{"compound": "AlLi5S4", "space_group": "P2_1/m", "system": "holes", "method": "r2SCAN with spin–orbit coupling", "Seebeck coefficient at 900 K (doping 1e+18 per cm³) [μV/K]": 733, "Seebeck coefficient at 900 K (doping 1e+19 per cm³) [μV/K]": 535, "Seebeck coefficient at 900 K (doping 1e+20 per cm³) [μV/K]": 340, "Seebeck coefficient at 900 K (doping 1e+21 per cm³) [μV/K]": 170}
{"compound": "MgS4Ta2", "space_group": "Imm2", "system": "electron transport", "method": "r2SCAN with spin–orbit coupling", "remark": "The undoped crystal's own electrons and holes change the coefficient by 10 μV/K or more up to 10¹⁸ per cm³ at 300 K, up to 10¹⁹ at 600 K and up to 10²⁰ at 900 K, and the second set's often at heavier doping and lower temperature too. Those values hang on the gap, and on giving electrons and holes the same relaxation time. r2SCAN usually makes a gap too narrow. HSE06 gives these bands a gap of 0.48 eV", "Seebeck coefficient at 900 K (doping 1e+18 per cm³) [μV/K]": -61, "Seebeck coefficient at 900 K (doping 1e+19 per cm³) [μV/K]": -116, "Seebeck coefficient at 900 K (doping 1e+20 per cm³) [μV/K]": -263, "Seebeck coefficient at 900 K (doping 1e+21 per cm³) [μV/K]": -125}
{"compound": "As2BaCa2", "space_group": "P-3m1", "system": "electron transport", "method": "HSE06 with spin–orbit coupling", "Seebeck coefficient at 900 K (doping 1e+18 per cm³) [μV/K]": -668, "Seebeck coefficient at 900 K (doping 1e+19 per cm³) [μV/K]": -470, "Seebeck coefficient at 900 K (doping 1e+20 per cm³) [μV/K]": -275, "Seebeck coefficient at 900 K (doping 1e+21 per cm³) [μV/K]": -106}
{"compound": "CuPbTb", "space_group": "P6_3mc", "system": "holes", "method": "HSE06 hybrid DFT", "Seebeck coefficient at 900 K (doping 1e+18 per cm³) [μV/K]": -26, "Seebeck coefficient at 900 K (doping 1e+19 per cm³) [μV/K]": -26, "Seebeck coefficient at 900 K (doping 1e+20 per cm³) [μV/K]": -24, "Seebeck coefficient at 900 K (doping 1e+21 per cm³) [μV/K]": 9}
{"compound": "BaNbF7", "space_group": "P21/m", "system": "electrons", "method": "HSE06 with spin–orbit coupling", "remark": "The electrons are so heavy that they may hop rather than move in bands, which the calculation assumes", "Seebeck coefficient at 900 K (doping 1e+18 per cm³) [μV/K]": -857, "Seebeck coefficient at 900 K (doping 1e+19 per cm³) [μV/K]": -659, "Seebeck coefficient at 900 K (doping 1e+20 per cm³) [μV/K]": -460, "Seebeck coefficient at 900 K (doping 1e+21 per cm³) [μV/K]": -260}
{"compound": "AlCl3", "space_group": "C2/m", "system": "electron transport", "method": "HSE06 with spin–orbit coupling", "Seebeck coefficient at 900 K (doping 1e+18 per cm³) [μV/K]": -727, "Seebeck coefficient at 900 K (doping 1e+19 per cm³) [μV/K]": -529, "Seebeck coefficient at 900 K (doping 1e+20 per cm³) [μV/K]": -333, "Seebeck coefficient at 900 K (doping 1e+21 per cm³) [μV/K]": -151}
{"compound": "BaBi2F8", "space_group": "C2/m", "system": "electron transport", "method": "HSE06 with spin–orbit coupling", "Seebeck coefficient at 900 K (doping 1e+18 per cm³) [μV/K]": -792, "Seebeck coefficient at 900 K (doping 1e+19 per cm³) [μV/K]": -594, "Seebeck coefficient at 900 K (doping 1e+20 per cm³) [μV/K]": -395, "Seebeck coefficient at 900 K (doping 1e+21 per cm³) [μV/K]": -195}
{"compound": "Bi5LaO9", "space_group": "Cm", "system": "electron transport", "method": "HSE06 with spin–orbit coupling", "Seebeck coefficient at 900 K (doping 1e+18 per cm³) [μV/K]": -675, "Seebeck coefficient at 900 K (doping 1e+19 per cm³) [μV/K]": -476, "Seebeck coefficient at 900 K (doping 1e+20 per cm³) [μV/K]": -280, "Seebeck coefficient at 900 K (doping 1e+21 per cm³) [μV/K]": -99}
{"compound": "Cd2V2O7", "space_group": "C2/m", "system": "electrons", "method": "r2SCAN with spin–orbit coupling", "Seebeck coefficient at 900 K (doping 1e+18 per cm³) [μV/K]": -781, "Seebeck coefficient at 900 K (doping 1e+19 per cm³) [μV/K]": -582, "Seebeck coefficient at 900 K (doping 1e+20 per cm³) [μV/K]": -385, "Seebeck coefficient at 900 K (doping 1e+21 per cm³) [μV/K]": -193}
{"compound": "MgMoO6Te", "space_group": "P2_12_12", "system": "holes", "method": "r2SCAN with spin–orbit coupling", "Seebeck coefficient at 900 K (doping 1e+18 per cm³) [μV/K]": 849, "Seebeck coefficient at 900 K (doping 1e+19 per cm³) [μV/K]": 651, "Seebeck coefficient at 900 K (doping 1e+20 per cm³) [μV/K]": 452, "Seebeck coefficient at 900 K (doping 1e+21 per cm³) [μV/K]": 251}
{"compound": "SmBi2O4I", "space_group": "P4/mmm", "system": "electrons", "method": "HSE06 hybrid DFT", "Seebeck coefficient at 900 K (doping 1e+18 per cm³) [μV/K]": -464, "Seebeck coefficient at 900 K (doping 1e+19 per cm³) [μV/K]": -270, "Seebeck coefficient at 900 K (doping 1e+20 per cm³) [μV/K]": -107}
{"compound": "Se4SnSr3", "space_group": "Pmm2", "system": "electron transport", "method": "HSE06 with spin–orbit coupling", "Seebeck coefficient at 900 K (doping 1e+18 per cm³) [μV/K]": -488, "Seebeck coefficient at 900 K (doping 1e+19 per cm³) [μV/K]": -298, "Seebeck coefficient at 900 K (doping 1e+20 per cm³) [μV/K]": -120}
{"compound": "β-SiZr", "space_group": "Cmcm", "system": "electron transport", "method": "HSE06 with spin–orbit coupling", "Seebeck coefficient at 900 K (doping 1e+18 per cm³) [μV/K]": -30, "Seebeck coefficient at 900 K (doping 1e+19 per cm³) [μV/K]": -30, "Seebeck coefficient at 900 K (doping 1e+20 per cm³) [μV/K]": -30, "Seebeck coefficient at 900 K (doping 1e+21 per cm³) [μV/K]": -30}
{"compound": "CuSe3SrY", "space_group": "Cmcm", "system": "electron transport", "method": "HSE06 with spin–orbit coupling", "Seebeck coefficient at 900 K (doping 1e+18 per cm³) [μV/K]": -576, "Seebeck coefficient at 900 K (doping 1e+19 per cm³) [μV/K]": -378, "Seebeck coefficient at 900 K (doping 1e+20 per cm³) [μV/K]": -191, "Seebeck coefficient at 900 K (doping 1e+21 per cm³) [μV/K]": -61}
{"compound": "AlAs8In7", "space_group": "F-43m", "system": "holes", "method": "HSE06 with spin–orbit coupling", "Seebeck coefficient at 900 K (doping 1e+18 per cm³) [μV/K]": 312, "Seebeck coefficient at 900 K (doping 1e+19 per cm³) [μV/K]": 429, "Seebeck coefficient at 900 K (doping 1e+20 per cm³) [μV/K]": 246, "Seebeck coefficient at 900 K (doping 1e+21 per cm³) [μV/K]": 100}
{"compound": "Ge4Te3Se", "space_group": "R3m", "system": "holes", "method": "r2SCAN with spin–orbit coupling", "remark": "The undoped crystal's own electrons and holes change the coefficient by 10 μV/K or more up to 10¹⁹ per cm³ at 600 K and up to 10²⁰ at 900 K, and the second set's often at heavier doping and lower temperature too. Those values hang on the gap, and on giving electrons and holes the same relaxation time. r2SCAN usually makes a gap too narrow. HSE06 gives these bands a gap of 0.42 eV", "Seebeck coefficient at 900 K (doping 1e+18 per cm³) [μV/K]": 123, "Seebeck coefficient at 900 K (doping 1e+19 per cm³) [μV/K]": 190, "Seebeck coefficient at 900 K (doping 1e+20 per cm³) [μV/K]": 250, "Seebeck coefficient at 900 K (doping 1e+21 per cm³) [μV/K]": 90}